Calculated properties

1. gaseous Mg(OAc), name: (acetato)magnesium: B2GP-PLYP-D3(BJ)//ωB97X-D3(BJ) (remark: not checked against measurements) vertical ionization energy 6.91 eV, adiabatic ionization energy 6.77 eV, vertical electron affinity 0.70 eV, adiabatic electron affinity 0.85 eV, anion vertical detachment energy 1.02 eV
2. gas-phase dissociative electron attachment e⁻ + V(OiPr)3 → V(OiPr)2⁻ + OiPr: r2SCAN-D4//ωB97X-D3(BJ) (remark: not checked against measurements) thermochemical threshold energy at 0 K 3.40 eV